At the HSEsol+SOC level, a (010)-oriented Cs3IrF6 surface (C2/m) (t_film = 6.4 Å) shows an ionization potential of 3.9 eV. According to HSE, a (100)-oriented Sr2MgSb2 surface (Cmc21) (t_film = 7.1 Å) has an ionization potential of 4.0 eV. At the r²SCAN+rVV10 level, a (11-20)-oriented HgZn4STe4 surface (R3m) (t_film = 4.3 Å) shows an ionization potential of 5.7 eV. At the HSEsol level, a (010)-oriented LiMgInO3 surface (Imm2) (t_film = 10.7 Å) shows an ionization potential of 6.3 eV. At the HSE level, a (11-20)-oriented Cd4ZnS4Se surface (R3m) (t_film = 4.1 Å) shows an ionization potential of 6.6 eV. According to LDA, a sheet of Sb2STe2 (remark: doubtful) has an ionization potential of 5.6 eV. At the HSEsol level, a (110)-oriented FeN4 surface (P-1) (t_film = 3.6 Å) shows an ionization potential of 5.2 eV. At the HSE06+D3(BJ) level, a sheet of Ga2SeS (Pm) (1 layer) shows an ionization potential of 6.5 eV. According to HSE, a (010)-oriented SrH2PbO2Br2 surface (Cm) (t_film = 6.0 Å) has an ionization potential of 6.1 eV. At the HISS level, the (100) surface of In3AsSSe2 (Pmn21) (8.2 Å film) shows an ionization potential of 6.5 eV. According to LDA, a sheet of h-BN (P63/mmc) (3 layers) has an ionization potential of 6.1 eV. At the MS2 level, a (100)-oriented CdHg2STe2 surface (Cmc21) (t_film = 13.3 Å) shows an ionization potential of 5.4 eV.